First-principles data

Crystal & Case & Functional & Electron affinity [eV] \\
\hline
antimony phosphide & free-standing 2D crystal & LDA & 4.0 \\